Computed values

According to PET-MAD-S 1.6 (machine-learned potential), Ti4W5 (space group I4/mmm) (+1.2% uniaxial strain along [100]) has a volume per atom of 16.3 Å³/atom.

At the PET-OMAD-S (machine-learned potential) level, V₃Ag (space group Pm3̄m) shows a compression modulus of 164 GPa.

According to DFT (r2SCAN), Pd9AgBi2 (space group P4/mmm) has a heat of formation of -0.19 eV atom⁻¹.

According to EAM (force field), TiTa₂Mo₅ (space group I4/mmm) has a compression modulus of 223 GPa.

According to DFT (PBEsol), MnNi₅Ga₂ (space group I4/mmm) (remark: not the ground state) has a DOS within ~0.2 eV of EF of 0.689 states/eV per atom, a spin polarisation of the electronic states near the Fermi level of -23.41 %, a maximum site-projected spin moment of 3.405 Bohr magnetons, a magnetocrystalline anisotropy energy (MAE, easy axis positive) of 0.024 meV per atom, a magnetocrystalline anisotropy energy density (positive for an easy axis) of 0.335 MJ/m³ and a M_orb for the most magnetic atomic species of 0.015 Bohr magnetons.

At the DFT (r2SCAN) level, SrCaFeN2 (space group C2/m) shows an electron band mass of 1.13 m_0.

According to rMS-RPBEl, CoPtO₄ (space group I4₁md) (spin-paired calculation) (remark: doubtful: it includes the strain energy of another functional's geometry) has a ΔE vs. the FM-initialized calculation of 23.50 meV per Co atom.

At the hybrid DFT (HSE06) level, TiMo₃ (space group Fm3̄m) (at 5 GPa) shows a volume per atom of 15.0 Å³/atom.

According to BLYP, Na₂PdNiH₆ (space group P3̄m1) has a DOS within ~0.2 eV of EF of 0.126 states/eV per atom.

At the r2SCAN+D3(BJ) level, AlVSe₄ (space group P2/m) shows a heat of formation of -0.72 eV atom⁻¹.

At the HSE12s level, a 2D sheet of GeSeTe (remark: doubtful) shows a workfunction of 5.49 eV.

At the PET-OMAD-S (machine-learned potential) level, AgInS2 (space group P-4m2) shows an energy relative to the Pmn21 ordering of -62.07 meV per atom.

According to MS0, Hf₂N₂Se (space group P6₃/mmc) has a heat of formation of -1.76 eV atom⁻¹.

At the DFT (r2SCAN) level, WAlO₄ (space group Immm) (at 5 GPa) (remark: doubtful: the cells may differ in a second way, such as a distortion that only some of them made, so their differences needn't come from the stated change) shows a DOS within ~0.4 eV of EF of 0.200 states/eV per atom.

At the revTPSS level, MgCd₂Hg₂S₅ (space group R3m) shows a harmonic mean of the directional hole effective masses of 0.236 m_0.

According to DFT (PBEsol), In₅GaN₂As₄ (space group Cm) (biaxially strained by -3% in the (010) plane, cell otherwise fixed) has an energy relative to the unstrained structure of 20.90 meV per atom and a half-trace of the in-plane stress tensor (compression negative) of -5.039 GPa.